Computed values

With LC-ωPBE-D3(BJ)/SMD//B3LYP-D4 with no outer waters, we obtain for the aqueous equilibrium [Sn(H2O)5]²⁺ + C10H12N2O8⁴⁻ ⇌ [Sn(C10H12N2O8)]²⁻ + 5 H2O (ligand, in any protonation state: ethylenediaminetetraacetate) (remark: the same calculation in ωB97M-V/SMD missed its lab check; the method's mean absolute error on like measurements is 10.4 log units) a binding constant expressed as log10 K at 25 °C of 49.2.
Calculations on the reaction [Rh(H2O)6]³⁺ + C3H2O4²⁻ ⇌ [Rh(C3H2O4)(H2O)4]⁺ + 2 H2O in aqueous solution (ligand, in any protonation state: malonate) with ωB97M-V/C-PCM//B3LYP-D4 with no outer waters (remark: the same calculation in ωB97M-V/SMD missed its lab check) yield a binding constant expressed as log10 K at 25 °C of 43.1.
Calculations on the reaction [V(H2O)6]³⁺ + SO4²⁻ ⇌ [V(SO4)(H2O)5]⁺ + H2O in aqueous solution (ligand, in any protonation state: sulfate) with PBE0-D3(BJ)/SMD//B3LYP-D4 with 12 explicit outer waters (remark: the same calculation in ωB97M-V/SMD missed its lab check; the method's mean absolute error on like measurements is 3.3 log units) yield a binding constant expressed as log10 K at 25 °C of 7.0.
With LC-ωPBE-D3(BJ)/SMD//B3LYP-D4 with no outer waters, we obtain for the ligand exchange [Ag(C2H7NO)(H2O)]⁺ + C2H7NO → [Ag(C2H7NO)2]⁺ + H2O in water (ligand, in any protonation state: ethanolamine) (remark: the same calculation in ωB97M-V/SMD missed its lab check; the method's mean absolute error on like measurements is 10.4 log units) a binding constant expressed as log10 K at 25 °C of 6.4.
Calculations on [Au(C2H3O2)(H2O)3]²⁺ + C2H3O2⁻ = [Au(C2H3O2)2(H2O)2]⁺ + H2O (aqueous) (ligand, in any protonation state: acetate) with r2SCAN-D4/SMD//B3LYP-D4 with 12 explicit outer waters (remark: the same calculation in ωB97M-V/SMD missed its lab check; the method's mean absolute error on like measurements is 2.9 log units) yield a binding constant expressed as log10 K at 25 °C of 6.0.
With LC-ωPBE-D3(BJ)/SMD//B3LYP-D4 with no outer waters, we obtain for [Y(H2O)8]³⁺(aq) + C10H12N2O8⁴⁻(aq) ⇌ [Y(C10H12N2O8)(H2O)2]⁻(aq) + 6 H2O (ligand, in any protonation state: ethylenediaminetetraacetate) (remark: the same calculation in ωB97M-V/SMD missed its lab check; the method's mean absolute error on like measurements is 10.4 log units) a binding constant expressed as log10 K at 25 °C of 52.4.
With ωB97M-V/C-PCM//B3LYP-D4 with no outer waters, we obtain for the reaction [Ce(H2O)8]³⁺ + C7H4O3²⁻ ⇌ [Ce(C7H4O3)(H2O)6]⁺ + 2 H2O in aqueous solution (ligand, in any protonation state: salicylate) (remark: the same calculation in ωB97M-V/SMD missed its lab check) a binding constant expressed as log10 K at 25 °C of 32.9.
With LC-ωPBE-D3(BJ)/SMD//B3LYP-D4 with no outer waters, we obtain for the aqueous equilibrium [Ce(H2O)8]³⁺ + C6H4NO2⁻ ⇌ [Ce(C6H4NO2)(H2O)7]²⁺ + H2O (ligand, in any protonation state: picolinate) (remark: the same calculation in ωB97M-V/SMD missed its lab check; the method's mean absolute error on like measurements is 10.4 log units) a binding constant expressed as log10 K at 25 °C of 8.3.
With ωB97M-V/SMD//B3LYP-D4 with 12 explicit outer waters, we obtain for the aqueous equilibrium [Sn(C2H4NO2)(H2O)2]⁺ + C2H4NO2⁻ ⇌ [Sn(C2H4NO2)2] + 2 H2O (ligand, in any protonation state: glycinate) (remark: this method missed its lab check; the method's mean absolute error on like measurements is 2.5 log units) a binding constant expressed as log10 K at 25 °C of 5.2 and a standard-state reaction Gibbs free energy (25 °C) of -29.9 kJ/mol.
Calculations on the aqueous equilibrium [Au(CH2N5)(H2O)] + CH2N5⁻ ⇌ [Au(CH2N5)2]⁻ + H2O (ligand, in any protonation state: 5-aminotetrazolate) with ωB97M-V/SMD//B3LYP-D4 with 12 explicit outer waters (remark: this method missed its lab check; the method's mean absolute error on like measurements is 2.5 log units) yield a binding constant expressed as log10 K at 25 °C of 7.9 and a standard-state reaction Gibbs free energy (25 °C) of -45.2 kJ/mol.
Calculations on the reaction [Cd(H3SiO4)(H2O)5]⁺ + H3SiO4⁻ ⇌ [Cd(H3SiO4)2(H2O)4] + H2O in water (ligand, in any protonation state: silicate) with LC-ωPBE-D3(BJ)/SMD//B3LYP-D4 with no outer waters (remark: the same calculation in ωB97M-V/SMD missed its lab check; the method's mean absolute error on like measurements is 10.4 log units) yield a binding constant expressed as log10 K at 25 °C of 8.3.
Calculations on the ligand exchange reaction [V(H2O)6]³⁺ + C2H4NO2⁻ → [V(C2H5NO2)(OH)(H2O)4]²⁺ + H2O in water (ligand, in any protonation state: glycinate) with r2SCAN-D4/SMD//B3LYP-D4 with no outer waters (remark: the same calculation in ωB97M-V/SMD missed its lab check; the method's mean absolute error on like measurements is 10.1 log units) yield a binding constant expressed as log10 K at 25 °C of 26.0.
Calculations on the aqueous equilibrium [Ni(C3H4N2)2(H2O)4]²⁺ + C3H4N2 ⇌ [Ni(C3H4N2)3(H2O)3]²⁺ + H2O (ligand, in any protonation state: imidazole) with PBE0-D3(BJ)/SMD//B3LYP-D4 with no outer waters (remark: the same calculation in ωB97M-V/SMD missed its lab check; the method's mean absolute error on like measurements is 10.0 log units) yield a binding constant expressed as log10 K at 25 °C of 2.1.
With LC-ωPBE-D3(BJ)/SMD//B3LYP-D4 with no outer waters, we obtain for the reaction [Cr(C2H8N2)(H2O)4]³⁺ + C2H8N2 ⇌ [Cr(C2H8N2)2(H2O)2]³⁺ + 2 H2O in aqueous solution (ligand, in any protonation state: ethylenediamine) (remark: the same calculation in ωB97M-V/SMD missed its lab check; the method's mean absolute error on like measurements is 10.4 log units) a binding constant expressed as log10 K at 25 °C of 18.9.